Crystal & Theory & Result \\
\hline
GaAs(110) with a Ni2Si overlayer & r2SCAN & areal energy density of the interface 1.48 J m⁻² \\
Cu(111)/Ta-ended tungsten carbide-structured TaN(10−12) & r2SCAN+rVV10 & interfacial work of separation 3.70 J m⁻²; adhesion energy Wad (capped at twice the metal's surface energy) 3.70 J m⁻²; contact angle 3.54 °; interlayer distance at the interface 1.89 Å \\